First-principles data

When PrRuAl₄ (space group Pmma) is calculated with DFT-r2SCAN, the width of the hyperbolic range of photon energy is 0.00 eV, the chroma C* is 6, the lightness L* is 76, the redness a* is 2, the yellowness b* is 6 and the least plasma energy over polarisations is 3.09 eV.